Crystal; Symmetry; System; Functional; Remark; Result
α-quartz silicon(IV) oxide; -; B interstitial (B_i), net magnetization 0 μB (q = +1), 1 μB (q = 0), metastable geometry for q = 0; r2SCAN; "one charge is never the lowest (negative U); such energies were too low in their lab check"; "vertical photoionization energy for electron emission from charge state 0 2.62 eV; vertical photoluminescence energy for hole capture at charge 0 3.99 eV"
monoclinic zirconium(IV) oxide; P21/c; Ni-for-Zr substitution (Ni_Zr), M_tot = 2 μ_B at q = -2, M_tot = 1 μ_B at q = -3; r2SCAN; "one charge would lose its carrier to a band; such energies were too low in their lab check"; vertical photoionization energy for electron emission from charge state -3 1.41 eV